As5 Ga3 In3 P1 (Cm), Si substituting for Ga (site 2 of 3), substitution level 1/9 by r2SCAN (remark: doubtful) → substitution energy E_sub 1.31 eV
Mg1 Sn5 Te6 (C2/m), Bi substituting for Sn (site 2 of 3), substitution level 1/15 by r2SCAN (remark: doubtful) → substitution energy E_sub 0.68 eV
As1 Sn2 Te1 (P-3m1), P substituting for Te (site 2 of 2), substitution level 1/9 by LDA (remark: doubtful: it includes the strain energy of another functional's geometry) → substitution energy E_sub 0.63 eV
Al1 Hf1 Pd6 (P4/mmm), Ni substituting for Pd (next to 4 Hf and 8 Pd), substitution level 1/24 by r2SCAN → substitution energy E_sub 0.68 eV
L12 MnPt3, Pb substituting for Mn, substitution level 1/8 by HSE06 (remark: doubtful: it includes the strain energy of another functional's geometry) → substitution energy E_sub 1.64 eV
As3 Te4 Y8 Zn1 (R-3m), Al substituting for As, substitution level 1/6 by r2SCAN+rVV10 → substitution energy E_sub 3.62 eV
scandium vanadate (Cmcm), Sn substituting for vanadium, substitution level 1/6 by HSE06 → substitution energy E_sub 7.20 eV
Eu1 Pt2 (Fd-3m), Fe substituting for Pt, substitution level 1/16 by SevenNet-l3i5 (machine-learned potential) → substitution energy E_sub 1.44 eV
Au13 Cu2 (P-1), In substituting for Au (site 6 of 7), substitution level 1/26 by PBEsol → substitution energy E_sub -0.53 eV
Hf2 Nb1 Sb1 (P4/mmm), Ti substituting for Nb, substitution level 1/8 by r2SCAN → substitution energy E_sub 0.12 eV
Al1 Ir5 (Cmmm), Ag substituting for Ir (site 1 of 3), substitution level 1/30 by HSE06 → substitution energy E_sub 1.54 eV
Al3 Ba1 Mn1 (Pm-3m), La substituting for Ba, substitution level 1/8 by r2SCAN+rVV10+SOC → substitution energy E_sub -0.76 eV
As2 Hf6 V1 (P31m), Zr substituting for Hf (12-fold site), substitution level 1/18 by PET-MAD-S 1.6 (machine-learned potential) → substitution energy E_sub -0.02 eV
Al1 Bi1 F6 (R-3), Hf substituting for Bi, substitution level 1/4 by PBEsol → substitution energy E_sub -3.30 eV
Cu1 Hf6 Zn5 (C2/m), Au substituting for Zn (site 1 of 3), substitution level 1/10 by HSE06 → substitution energy E_sub -0.30 eV
Hf1 N6 Nb1 Ti4 (Pm), Sn substituting for Ti (site 4 of 4), substitution level 1/8 by r2SCAN → substitution energy E_sub 6.79 eV
calcium orthostannate (Imma), Ga substituting for Sn, substitution level 1/4 by PBEsol → substitution energy E_sub 2.09 eV
As1 Bi1 Li2 Mg2 (P-4m2), Cd substituting for Mg, substitution level 1/8 by WC (remark: doubtful: it includes the strain energy of another functional's geometry) → substitution energy E_sub 0.72 eV
Al1 In2 N2 P1 (Pm), As substituting for P (next to 4 In), substitution level 1/4 by r2SCAN → substitution energy E_sub 0.50 eV
Zr2PtSi2 (C2/m), Hf substituting for Zr, 1 in 14 by PBEsol (remark: doubtful: it relaxed to a cell whose proportions differ from the given one's by over 8%) → substitution energy E_sub 0.26 eV
Mn4 Mo1 Ti1 (F-43m), Ag substituting for Ti, substitution level 1/4 by OFR2 → substitution energy E_sub 1.79 eV
Sr2ZnAl3 (Cm), La substituting for Sr (site 2 of 2), 1 in 8 by N12 (remark: doubtful: it includes the strain energy of another functional's geometry) → substitution energy E_sub -1.07 eV
Ga4 Ni1 Ru1 Y2 (Amm2), La substituting for Y (next to 10 Ga and 3 Ni), substitution level 1/8 by r2SCAN → substitution energy E_sub 0.44 eV
Al5 As4 In2 P3 (R3m), Si substituting for P (next to 4 Al), substitution level 1/9 by r2SCAN → substitution energy E_sub 2.64 eV